Relaxed structures from a DFT study of Y at the coincidence interface of Cu(111) with bcc Ta(110)

They can include metastable forms and reference structures, such as a clean host or a free molecule. Learned potentials proposed many of the starting structures, and made any amorphous part.

A periodic cell (Cu97Ta40Y), relaxed in r2SCAN with the first 24 atoms held:
138
Lattice="7.5846 4.379 0 -2.5282 8.7579 0 0.9129 1.7468 23.9855" pbc="T T T"
Ta 0.338 3.872 20.048
Ta 3.619 4.77 20.002
Ta 6.896 5.652 20.015
Ta 4.634 7.392 20.05
Ta -0.975 8.268 20.037
Ta 0.043 10.903 19.997
Ta 3.338 11.817 20.033
Ta 1.357 6.507 20.109
Ta 2.33 9.189 20.098
Ta 5.619 10.016 20.083
Cu 1.108 2.26 22.237
Cu 2.27 4.449 22.222
Cu 5.094 4.63 22.236
Cu 1.385 11.192 22.22
Cu 3.554 6.615 22.31
Cu 6.22 6.824 22.319
Cu 0.084 9.008 22.298
Cu 5.026 13.202 22.303
Cu 4.904 8.844 22.408
Cu 3.815 10.988 22.425
Cu 6.289 11.154 22.401
Cu 7.389 9.021 22.455
Cu 1.112 6.769 22.619
Cu 2.482 8.844 22.604
Cu 2.823 2.106 0.317
Cu 0.264 2.06 0.405
Cu 4.08 4.263 0.391
Cu 6.607 4.255 0.384
Cu -0.952 8.691 0.359
Cu 2.824 10.831 0.4
Cu 5.373 10.86 0.438
Cu 1.536 4.223 0.491
Cu 2.824 6.394 0.541
Cu 5.327 6.434 0.498
Cu 4.095 8.616 0.499
Cu 1.552 8.667 0.484
Cu -1.016 4.258 0.582
Cu 0.263 6.477 0.586
Cu 1.582 1.377 2.442
Cu 0.288 3.535 2.54
Cu 2.843 3.538 2.47
Cu 5.375 3.55 2.461
Cu 4.095 5.71 2.537
Cu 6.633 5.732 2.499
Cu 2.809 7.909 2.531
Cu 0.29 7.95 2.532
Cu 1.567 10.132 2.471
Cu 4.091 10.118 2.487
Cu 5.376 12.325 2.466
Cu -0.99 5.741 2.58
Cu 1.545 5.714 2.564
Cu 5.331 7.905 2.574
Cu 0.334 0.649 4.535
Cu 1.57 2.836 4.53
Cu 4.118 2.83 4.521
Cu 0.31 9.411 4.545
Cu 2.834 9.385 4.537
Cu 4.124 11.589 4.524
Cu 0.282 5.016 4.621
Cu 2.831 4.985 4.554
Cu 5.381 5.015 4.555
Cu -0.947 7.223 4.591
Cu 1.552 7.191 4.592
Cu 4.079 7.184 4.588
Cu 6.617 7.208 4.596
Cu 5.347 9.393 4.598
Cu 2.865 10.849 6.549
Cu 0.321 2.119 6.597
Cu 2.823 2.134 6.555
Cu 1.554 4.3 6.624
Cu 4.122 4.288 6.592
Cu 6.669 4.293 6.576
Cu 2.824 6.407 6.589
Cu 5.359 6.492 6.642
Cu 1.562 8.665 6.589
Cu 4.112 8.658 6.612
Cu 5.409 10.879 6.618
Cu 0.311 6.487 6.724
Cu -0.931 8.685 6.657
Cu 6.607 8.684 6.699
Cu 2.848 7.84 8.509
Cu 1.531 10.173 8.541
Cu 2.829 3.619 8.619
Cu 6.667 5.758 8.597
Cu 4.166 10.142 8.601
Cu 2.88 12.284 8.569
Cu 1.568 1.401 8.685
Cu 0.328 3.575 8.678
Cu 4.121 5.769 8.696
Cu 5.388 12.314 8.706
Cu 1.583 5.746 8.817
Cu -0.927 5.773 8.826
Cu 0.365 7.968 8.822
Cu 5.362 7.969 8.838
Cu 4.085 2.946 10.568
Cu 5.47 4.931 10.556
Cu 6.838 7.064 10.725
Cu 1.704 2.908 10.773
Y 2.778 9.176 10.759
Cu 0.135 9.526 10.83
Cu 4.058 11.558 10.803
Cu 5.322 13.721 10.778
Cu 0.339 4.826 10.88
Cu 3.014 5.143 10.891
Cu -0.993 7.308 10.891
Cu 5.539 9.483 11.03
Cu 1.358 6.933 11.079
Cu 4.498 7.108 11.087
Ta 0.949 1.699 13.106
Ta 1.921 4.315 13.146
Ta 5.246 5.178 13.097
Ta 1.682 11.286 13.105
Ta 5.011 12.194 13.141
Ta -0.33 6.052 13.198
Ta 2.963 6.914 13.244
Ta 6.236 7.823 13.155
Ta 0.696 8.636 13.236
Ta 3.995 9.559 13.359
Ta 0.311 3.875 15.446
Ta 3.599 4.739 15.416
Ta 6.893 5.636 15.406
Ta 0.057 10.879 15.419
Ta 3.343 11.776 15.434
Ta 1.319 6.499 15.501
Ta 4.617 7.361 15.494
Ta -0.961 8.257 15.459
Ta 2.333 9.129 15.53
Ta 5.621 10.009 15.504
Ta 0.95 1.698 17.728
Ta 1.96 4.329 17.737
Ta 5.244 5.203 17.719
Ta 1.696 11.338 17.738
Ta -0.317 6.066 17.813
Ta 2.968 6.958 17.805
Ta 6.258 7.824 17.778
Ta 0.694 8.701 17.792
Ta 3.974 9.593 17.818
Ta 4.996 12.214 17.761

A periodic cell (Cu97Ta40Y), relaxed in r2SCAN with the first 24 atoms held:
138
Lattice="7.5846 4.379 0 -2.5282 8.7579 0 0.9129 1.7468 23.9855" pbc="T T T"
Ta 0.338 3.872 20.048
Ta 3.619 4.77 20.002
Ta 6.896 5.652 20.015
Ta 4.634 7.392 20.05
Ta -0.975 8.268 20.037
Ta 0.043 10.903 19.997
Ta 3.338 11.817 20.033
Ta 1.357 6.507 20.109
Ta 2.33 9.189 20.098
Ta 5.619 10.016 20.083
Cu 1.108 2.26 22.237
Cu 2.27 4.449 22.222
Cu 5.094 4.63 22.236
Cu 1.385 11.192 22.22
Cu 3.554 6.615 22.31
Cu 6.22 6.824 22.319
Cu 0.084 9.008 22.298
Cu 5.026 13.202 22.303
Cu 4.904 8.844 22.408
Cu 3.815 10.988 22.425
Cu 6.289 11.154 22.401
Cu 7.389 9.021 22.455
Cu 1.112 6.769 22.619
Cu 2.482 8.844 22.604
Cu 2.826 2.065 0.327
Cu 0.269 2.018 0.396
Cu 4.087 4.222 0.384
Cu 6.61 4.208 0.378
Cu -0.951 8.646 0.366
Cu 2.825 10.786 0.402
Cu 5.375 10.812 0.444
Cu 1.538 4.181 0.486
Cu 2.821 6.348 0.538
Cu 5.33 6.391 0.493
Cu 1.545 8.626 0.496
Cu 4.095 8.562 0.491
Cu -1.01 4.215 0.586
Cu 0.266 6.435 0.602
Cu 1.594 1.299 2.441
Cu 0.303 3.455 2.536
Cu 2.865 3.476 2.463
Cu 5.384 3.468 2.454
Cu 4.097 5.635 2.532
Cu 6.644 5.651 2.475
Cu 2.796 7.834 2.529
Cu 4.091 10.014 2.479
Cu 1.569 10.056 2.492
Cu 5.382 12.237 2.461
Cu 1.551 5.634 2.578
Cu -0.99 5.651 2.601
Cu 5.334 7.821 2.573
Cu 0.285 7.867 2.566
Cu 0.35 0.527 4.502
Cu 1.639 2.742 4.499
Cu 4.142 2.73 4.538
Cu 5.392 4.9 4.518
Cu 4.131 11.423 4.48
Cu 0.296 4.883 4.636
Cu 2.85 4.903 4.598
Cu -0.965 7.085 4.629
Cu 1.543 7.073 4.619
Cu 4.042 7.091 4.566
Cu 6.639 7.086 4.562
Cu 5.346 9.245 4.637
Cu 0.316 9.296 4.578
Cu 2.827 9.263 4.564
Cu 0.431 2.006 6.487
Cu 5.305 6.377 6.518
Cu 4.148 12.816 6.465
Cu 4.163 4.182 6.622
Cu 1.572 8.491 6.64
Cu 0.387 10.745 6.597
Cu 2.88 10.675 6.575
Cu 1.61 4.164 6.655
Cu 0.301 6.31 6.708
Cu 2.811 6.33 6.701
Cu -0.953 8.532 6.669
Cu 4.074 8.501 6.705
Cu 6.64 8.475 6.72
Cu 5.381 10.656 6.684
Cu 1.657 9.859 8.629
Cu 2.838 12.025 8.593
Cu 2.897 3.455 8.669
Y 6.685 5.589 8.664
Cu 0.341 7.73 8.746
Cu -0.768 10.015 8.656
Cu 5.445 12.016 8.733
Cu 0.448 3.491 8.77
Cu -0.901 5.533 8.813
Cu 4.031 5.619 8.761
Cu 5.336 7.881 8.807
Cu 4.103 9.944 8.789
Cu 1.589 5.617 8.851
Cu 2.852 7.746 8.862
Cu 1.601 11.3 10.558
Cu 0.291 9.239 10.691
Cu 1.736 2.706 10.823
Cu 5.428 4.588 10.795
Cu -0.978 7.063 10.846
Cu 3.047 4.901 10.938
Cu 5.444 9.252 10.945
Cu 4.066 11.283 10.861
Cu 5.489 13.543 10.893
Cu 0.347 4.746 10.959
Cu 1.488 6.931 11.002
Cu 6.821 6.943 10.978
Cu 4.347 7.038 10.957
Cu 2.735 9.092 10.976
Ta 1.719 11.429 13.087
Ta 0.917 1.776 13.16
Ta 1.902 4.391 13.193
Ta 5.235 5.365 13.17
Ta -0.317 6.164 13.196
Ta 2.947 7.02 13.211
Ta 6.229 7.974 13.245
Ta 0.729 8.755 13.15
Ta 3.968 9.656 13.2
Ta 4.96 12.274 13.166
Ta 3.589 4.816 15.447
Ta 6.888 5.711 15.442
Ta -0.954 8.322 15.439
Ta 0.069 10.945 15.411
Ta 3.333 11.841 15.431
Ta 0.315 3.952 15.482
Ta 1.323 6.578 15.495
Ta 4.59 7.449 15.495
Ta 2.328 9.207 15.479
Ta 5.607 10.083 15.483
Ta 0.954 1.726 17.732
Ta 5.241 5.234 17.738
Ta 1.699 11.362 17.728
Ta 1.959 4.363 17.754
Ta -0.317 6.104 17.808
Ta 2.959 6.996 17.799
Ta 6.253 7.86 17.782
Ta 0.694 8.733 17.776
Ta 3.972 9.621 17.798
Ta 4.995 12.239 17.751

A slab (Cu97Ta40Y), relaxed in r2SCAN with the first 24 atoms held:
138
Lattice="7.5846 4.379 0 -2.5282 8.7579 0 0 0 34.55" pbc="T T F"
Ta 2.571 2.145 13.294
Ta 0.338 3.872 13.345
Ta 3.619 4.77 13.299
Ta 6.896 5.652 13.312
Ta 4.634 7.392 13.348
Ta -0.975 8.268 13.334
Ta 3.338 11.817 13.331
Ta 1.357 6.507 13.406
Ta 2.33 9.189 13.396
Ta 5.619 10.016 13.38
Cu 1.108 2.26 15.534
Cu 3.913 2.434 15.518
Cu 2.27 4.449 15.52
Cu 5.094 4.63 15.534
Cu 7.554 4.444 15.601
Cu 3.554 6.615 15.607
Cu 6.22 6.824 15.617
Cu 0.084 9.008 15.596
Cu -1.296 6.775 15.698
Cu 4.904 8.844 15.705
Cu 3.815 10.988 15.722
Cu -0.196 4.642 15.753
Cu 1.112 6.769 15.916
Cu 2.482 8.844 15.901
Ta 0.951 1.71 6.492
Ta 4.236 2.575 6.497
Ta 1.959 4.34 6.498
Ta 5.246 5.205 6.494
Ta -0.32 6.085 6.508
Ta 2.972 6.965 6.508
Ta 6.254 7.837 6.501
Ta 0.695 8.708 6.507
Ta 3.988 9.588 6.51
Ta 5 12.216 6.501
Ta 2.593 2.143 8.71
Ta 0.312 3.899 8.724
Ta 3.602 4.773 8.711
Ta 6.891 5.649 8.711
Ta 1.326 6.524 8.743
Ta 4.612 7.402 8.733
Ta -0.944 8.272 8.731
Ta 2.341 9.148 8.742
Ta 5.627 10.026 8.743
Ta 3.355 11.775 8.721
Ta 0.956 1.706 11.03
Ta 4.231 2.579 11.036
Ta 1.962 4.341 11.039
Ta 5.241 5.212 11.033
Ta -0.312 6.075 11.094
Ta 2.966 6.973 11.076
Ta 6.252 7.835 11.064
Ta 0.701 8.704 11.075
Ta 3.981 9.598 11.086
Ta 5.003 12.217 11.054
Cu 3.726 3.844 17.625
Cu -0.077 1.616 17.683
Cu 2.478 1.671 17.658
Cu 1.169 3.799 17.704
Cu 6.257 3.813 17.701
Cu 4.981 6.001 17.692
Cu -1.309 8.22 17.735
Cu 2.441 5.965 17.791
Cu 3.727 8.139 17.84
Cu 6.231 8.173 17.794
Cu 2.458 10.407 17.785
Cu 5.002 10.358 17.797
Cu -0.106 5.995 17.877
Cu 1.171 8.216 17.881
Cu 1.206 0.918 19.776
Cu -0.061 3.082 19.813
Cu 2.472 3.103 19.762
Cu 4.988 3.109 19.791
Cu 3.732 5.273 19.797
Cu 6.261 5.282 19.78
Cu 1.184 9.681 19.84
Cu 3.71 9.65 19.845
Cu 4.986 11.852 19.805
Cu -1.352 5.256 19.881
Cu 1.189 5.259 19.855
Cu 2.444 7.449 19.873
Cu 4.987 7.445 19.851
Cu -0.094 7.468 19.878
Cu 1.205 2.374 21.867
Cu 3.724 2.378 21.87
Cu -0.075 4.546 21.921
Cu 2.462 4.55 21.883
Cu 4.992 4.56 21.864
Cu 7.521 4.563 21.857
Cu -1.35 6.737 21.913
Cu 1.178 6.734 21.921
Cu 3.715 6.732 21.901
Cu 6.257 6.742 21.887
Cu -0.079 8.942 21.89
Cu 2.446 8.932 21.904
Cu 4.972 8.921 21.916
Cu 3.72 11.125 21.876
Cu -0.065 1.643 23.942
Cu 2.459 1.638 23.944
Cu 3.724 3.825 23.942
Cu 6.252 3.826 23.924
Cu 4.987 6.011 23.944
Cu -1.341 8.2 23.945
Cu 2.453 10.397 23.945
Cu 1.191 3.823 23.971
Cu -0.081 6.003 23.992
Cu 2.445 6.002 23.965
Cu 1.183 8.201 23.961
Cu 3.712 8.193 23.958
Cu 6.248 8.199 23.981
Cu 4.98 10.382 23.966
Cu 1.188 0.892 25.992
Cu 2.453 3.095 26.002
Cu 4.981 3.098 26.004
Cu 3.728 5.289 25.998
Cu 6.253 5.278 25.985
Cu -0.079 7.471 26.017
Cu 2.46 7.473 26.005
Cu 4.981 7.473 26.011
Cu 1.185 9.663 26.017
Cu 3.704 9.665 25.999
Cu 4.969 11.851 25.991
Cu -0.073 3.111 26.068
Cu -1.327 5.272 26.083
Cu 1.173 5.274 26.08
Cu 1.243 2.309 28.034
Cu 2.533 4.539 28.044
Cu 6.187 6.69 28.036
Cu -1.38 6.819 28.043
Cu 1.221 6.808 28.049
Cu 4.893 8.924 28.046
Cu 3.725 2.357 28.067
Cu 4.998 4.527 28.054
Cu 7.501 4.587 28.056
Cu 3.705 6.736 28.076
Cu -0.069 8.918 28.077
Cu 2.437 8.961 28.066
Cu 3.722 11.13 28.055
Y -0.08 4.553 28.966

A slab (Cu97Ta40Y), relaxed in r2SCAN with the first 24 atoms held:
138
Lattice="7.5846 4.379 0 -2.5282 8.7579 0 0 0 34.55" pbc="T T F"
Ta 2.571 2.145 13.294
Ta 0.338 3.872 13.345
Ta 3.619 4.77 13.299
Ta 6.896 5.652 13.312
Ta 4.634 7.392 13.348
Ta -0.975 8.268 13.334
Ta 3.338 11.817 13.331
Ta 1.357 6.507 13.406
Ta 2.33 9.189 13.396
Ta 5.619 10.016 13.38
Cu 1.108 2.26 15.534
Cu 3.913 2.434 15.518
Cu 2.27 4.449 15.52
Cu 5.094 4.63 15.534
Cu 7.554 4.444 15.601
Cu 3.554 6.615 15.607
Cu 6.22 6.824 15.617
Cu 0.084 9.008 15.596
Cu -1.296 6.775 15.698
Cu 4.904 8.844 15.705
Cu 3.815 10.988 15.722
Cu -0.196 4.642 15.753
Cu 1.112 6.769 15.916
Cu 2.482 8.844 15.901
Ta 0.95 1.711 6.494
Ta 4.235 2.576 6.497
Ta 1.958 4.341 6.498
Ta 5.244 5.207 6.495
Ta -0.32 6.087 6.509
Ta 2.971 6.966 6.508
Ta 6.253 7.838 6.502
Ta 0.694 8.709 6.507
Ta 3.987 9.589 6.51
Ta 4.998 12.217 6.501
Ta 2.592 2.144 8.711
Ta 0.312 3.901 8.725
Ta 3.601 4.774 8.712
Ta 6.89 5.65 8.711
Ta 1.325 6.526 8.744
Ta 4.611 7.402 8.733
Ta -0.945 8.273 8.732
Ta 2.341 9.15 8.742
Ta 5.626 10.026 8.744
Ta 3.354 11.777 8.721
Ta 0.956 1.707 11.03
Ta 4.231 2.579 11.036
Ta 1.962 4.343 11.04
Ta 5.24 5.213 11.032
Ta -0.312 6.076 11.094
Ta 2.966 6.974 11.076
Ta 6.252 7.835 11.063
Ta 0.701 8.705 11.075
Ta 3.981 9.598 11.086
Ta 5.001 12.217 11.054
Cu 3.725 3.844 17.622
Cu -0.077 1.616 17.682
Cu 2.476 1.669 17.66
Cu 1.168 3.799 17.701
Cu 6.255 3.814 17.703
Cu 4.981 6.003 17.69
Cu -1.312 8.218 17.737
Cu 2.441 5.966 17.79
Cu 3.726 8.141 17.844
Cu 6.23 8.174 17.795
Cu 2.456 10.407 17.788
Cu 4.999 10.36 17.798
Cu -0.11 5.995 17.875
Cu 1.171 8.217 17.878
Cu 1.205 0.915 19.779
Cu -0.062 3.08 19.809
Cu 2.472 3.104 19.756
Cu 4.989 3.107 19.795
Cu 1.187 5.26 19.849
Cu 3.736 5.273 19.791
Cu 6.261 5.283 19.781
Cu 1.184 9.678 19.843
Cu 4.982 11.852 19.809
Cu -1.357 5.257 19.881
Cu 4.988 7.447 19.855
Cu -0.092 7.468 19.871
Cu 2.446 7.452 19.875
Cu 3.709 9.652 19.852
Cu 1.201 2.37 21.858
Cu 3.722 2.376 21.864
Cu -0.079 4.543 21.909
Cu 2.461 4.549 21.868
Cu 4.995 4.553 21.866
Cu 7.519 4.557 21.865
Cu -1.347 6.741 21.905
Cu 1.183 6.736 21.914
Cu 3.719 6.728 21.898
Cu 6.255 6.738 21.89
Cu -0.073 8.938 21.889
Cu 2.452 8.932 21.917
Cu 4.968 8.924 21.927
Cu 3.719 11.121 21.893
Cu -0.071 1.627 23.945
Cu 2.442 1.646 23.928
Cu 3.706 3.826 23.927
Cu 6.255 3.81 23.947
Cu 2.456 5.988 23.948
Cu 4.986 5.981 23.944
Cu -1.319 8.209 23.943
Cu 1.188 3.815 23.956
Cu -0.061 6.011 23.96
Cu 1.194 8.202 23.97
Cu 3.715 8.181 23.991
Cu 6.238 8.192 23.97
Cu 2.445 10.395 23.969
Cu 4.99 10.387 23.985
Cu 1.175 0.936 26.027
Cu -0.058 3.067 26.031
Cu 2.468 3.104 26.033
Cu 4.925 3.195 25.976
Cu 1.21 5.231 26.037
Cu -1.228 5.254 26.007
Cu 3.714 5.324 26.042
Cu 6.267 5.254 26.028
Cu 2.373 7.384 26.003
Cu 5.053 7.381 26.003
Cu -0.09 7.454 26.05
Cu 1.069 9.658 25.983
Cu 5.043 11.933 25.989
Y 3.707 9.663 26.592
Cu 3.811 2.312 28.077
Cu 1.211 2.354 28.078
Cu -0.077 4.547 28.096
Cu 2.475 4.546 28.077
Cu 5.001 4.54 28.076
Cu 7.513 4.53 28.09
Cu -1.415 6.69 28.091
Cu 1.192 6.742 28.092
Cu 6.251 6.748 28.088
Cu 3.723 6.825 28.087
Cu -0.055 8.917 28.079
Cu 2.391 8.882 28.797
Cu 5.051 8.884 28.78
Cu 3.723 11.186 28.804

A slab (Cu98Ta40Y), relaxed in r2SCAN with the first 24 atoms held:
139
Lattice="7.5846 4.379 0 -2.5282 8.7579 0 0 0 34.55" pbc="T T F"
Ta 2.571 2.145 13.294
Ta 0.338 3.872 13.345
Ta 3.619 4.77 13.299
Ta 6.896 5.652 13.312
Ta 4.634 7.392 13.348
Ta -0.975 8.268 13.334
Ta 3.338 11.817 13.331
Ta 1.357 6.507 13.406
Ta 2.33 9.189 13.396
Ta 5.619 10.016 13.38
Cu 1.108 2.26 15.534
Cu 3.913 2.434 15.518
Cu 2.27 4.449 15.52
Cu 5.094 4.63 15.534
Cu 7.554 4.444 15.601
Cu 3.554 6.615 15.607
Cu 6.22 6.824 15.617
Cu 0.084 9.008 15.596
Cu -1.296 6.775 15.698
Cu 4.904 8.844 15.705
Cu 3.815 10.988 15.722
Cu -0.196 4.642 15.753
Cu 1.112 6.769 15.916
Cu 2.482 8.844 15.901
Y 5.626 10.026 4.131
Ta 0.984 1.72 6.445
Ta 5.213 5.198 6.446
Ta 4.231 2.581 6.457
Ta 1.965 4.338 6.458
Ta 2.986 6.958 6.46
Ta 6.254 7.824 6.48
Ta 0.682 8.718 6.458
Ta 5 12.231 6.479
Ta -0.312 6.089 6.557
Ta 3.981 9.586 6.557
Ta 2.599 2.147 8.7
Ta 0.323 3.889 8.725
Ta 3.596 4.772 8.701
Ta 6.89 5.649 8.678
Ta 1.334 6.527 8.748
Ta 4.611 7.388 8.735
Ta -0.942 8.287 8.733
Ta 2.334 9.148 8.746
Ta 3.345 11.788 8.722
Ta 5.627 10.027 8.777
Ta 0.956 1.707 11.016
Ta 4.229 2.579 11.034
Ta 1.965 4.342 11.037
Ta 5.24 5.211 11.019
Ta -0.311 6.076 11.095
Ta 2.966 6.972 11.075
Ta 6.254 7.833 11.068
Ta 0.702 8.706 11.074
Ta 3.981 9.598 11.088
Ta 5 12.219 11.058
Cu 3.725 3.844 17.624
Cu -0.077 1.615 17.683
Cu 2.477 1.67 17.659
Cu 1.169 3.799 17.704
Cu 6.255 3.813 17.701
Cu 4.982 6.001 17.691
Cu -1.311 8.219 17.735
Cu 2.442 5.965 17.789
Cu 3.728 8.14 17.84
Cu 6.231 8.173 17.793
Cu 2.457 10.407 17.786
Cu 5 10.358 17.796
Cu -0.107 5.995 17.875
Cu 1.17 8.217 17.88
Cu 1.205 0.915 19.777
Cu -0.061 3.08 19.809
Cu 2.472 3.103 19.762
Cu 4.987 3.108 19.793
Cu 3.734 5.273 19.797
Cu 6.261 5.281 19.781
Cu 1.182 9.68 19.843
Cu 3.708 9.651 19.847
Cu 4.983 11.851 19.805
Cu -1.354 5.257 19.877
Cu 1.19 5.26 19.85
Cu 2.446 7.449 19.873
Cu 4.988 7.445 19.851
Cu -0.093 7.468 19.876
Cu 1.205 2.37 21.861
Cu 3.724 2.378 21.875
Cu -0.075 4.544 21.906
Cu 2.465 4.552 21.878
Cu 4.995 4.561 21.868
Cu 7.52 4.56 21.862
Cu -1.352 6.739 21.908
Cu 1.181 6.735 21.917
Cu 3.719 6.734 21.902
Cu 6.257 6.739 21.886
Cu -0.078 8.94 21.895
Cu 2.446 8.931 21.906
Cu 4.971 8.922 21.912
Cu 3.717 11.127 21.881
Cu -0.064 1.631 23.94
Cu 2.46 1.635 23.946
Cu 1.197 3.817 23.949
Cu 3.727 3.823 23.945
Cu 6.253 3.823 23.941
Cu -0.081 6.004 23.968
Cu 2.454 6.003 23.961
Cu 4.988 6.007 23.953
Cu -1.339 8.2 23.954
Cu 1.185 8.197 23.965
Cu 3.712 8.193 23.966
Cu 6.245 8.194 23.962
Cu 2.454 10.391 23.953
Cu 4.975 10.385 23.962
Cu 1.192 0.905 26.008
Cu -0.072 3.092 26.009
Cu 2.458 3.094 26.008
Cu 4.985 3.095 26.007
Cu -1.343 5.279 26.021
Cu 1.188 5.28 26.017
Cu 3.72 5.282 26.013
Cu 6.251 5.283 26.006
Cu -0.079 7.47 26.02
Cu 2.449 7.469 26.021
Cu 4.98 7.469 26.018
Cu 1.189 9.662 26.014
Cu 3.713 9.659 26.018
Cu 4.98 11.85 26.012
Cu 1.191 2.366 28.05
Cu 4.983 4.556 28.05
Cu 3.719 2.367 28.052
Cu -0.077 4.554 28.058
Cu 2.454 4.555 28.054
Cu 7.511 4.556 28.05
Cu -1.341 6.744 28.06
Cu 1.186 6.743 28.062
Cu 3.716 6.743 28.059
Cu 6.246 6.744 28.052
Cu -0.075 8.934 28.057
Cu 2.451 8.934 28.06
Cu 4.978 8.933 28.061
Cu 3.716 11.124 28.055
